DFT results

| crystal | space group | system | functional | remark | result |
|---|---|---|---|---|---|
| Gd1 I1 S1 | - | chlorine-for-sulfur substitution (ClS) in a sheet, 1-in-12 replacement | HISS | - | calculated widest gap near the Fermi level 3.707 eV; net spin moment of the cell 85 μB; largest spin moment on one atom 7.061 μB |
| Al1 As2 B2 P1 | Imm2, #44 | neutral phosphorus on the arsenic site (PAs), supercell size: 30 atoms | HSE06 | - | calculated widest gap near the Fermi level 1.369 eV; calculated gap between filled and empty levels 1.369 eV |
| Cs2 Ge1 P2 | Ibam, #72 | antimony-for-germanium substitution (SbGe), 1-in-6 replacement | DD-r2SCANH | doubtful | calculated widest gap near the Fermi level 1.131 eV |
| O5 V1 Y2 | C2/c, #15 | antimony-for-vanadium substitution (Sb_V), 1-in-4 replacement | HSE06 | doubtful | calculated widest gap near the Fermi level 2.405 eV |